Calculations on a (100) film of BaAg2GaGe (about 9 Å thick (on the ordered crystal's own axes), with Au for the outermost Ag) with AM05 (remark: doubtful) yield a density of states within about 0.2 eV of the Fermi level of 0.532 states/eV per atom. Calculations on a (11-20) slab of trigonal LaCa4Sr2 [P3m1] (7.8 Å thick film) with GGA-PBEsol yield a density of states within about 0.2 eV of the Fermi level of 1.590 states/eV per atom. With r²SCAN, we obtain for tetragonal La2Mg3Ba [P4/mmm] a density of states within about 0.2 eV of the Fermi level of 0.917 states/eV per atom. With GGA-PBEsol, we obtain for a (001) slab of tetragonal RhTa [P4/nmm] (17.9 Å thick film) a density of states within about 0.2 eV of the Fermi level of 1.014 states/eV per atom.